Within r2SCAN meta-GGA, Mo5Pt4 in I4/mmm is found to have a colour CIELAB (L*) of 84, a colour CIELAB (a*) of 2, a colour CIELAB (b*) of 1 and a colour CIELAB (C*) of 2.
MgScAlO4 in Imma was studied in r2SCAN meta-GGA, where its bulk over shear modulus equals 1.74, its longitudinal sound speed equals 9.55 km/s, its transverse sound speed equals 5.44 km/s, its mean sound speed equals 6.05 km/s, its Debye temperature equals 823 K and its minimum lattice thermal conductivity equals 2.4 W/(m K).
Within r2SCAN meta-GGA, Pd15In4Bi in P4/mmm is found to have an absorption of a small sphere in water (400 to 700 nm) of 15 μm²/μm³ and an absorption of a small sphere in water (700 to 1350 nm) of 3.6 μm²/μm³.
Within r2SCAN+U, Ag2NiNpO6 in R-3 is found to have a magnetisation of 0.096 T and a spin polarisation at Fermi level of 99 %.